formula & system & functional & remark & passivation reaction energy (negative if exothermic) exchanging atoms with orthorhombic S8 and N2 molecules (Fermi level at mid-gap of GaN) [eV] \\
\hline
N dangling bond (backed by two Si) with S in place of the N near the interface of Si3N4 on the polar faces of GaN & Si3N4/GaN interface #1 (Ga-polar, (0001)), 5.4 Å on the amorphous Si3N4 side & HISS & one site in one model; not checked against measurements & -0.82 \\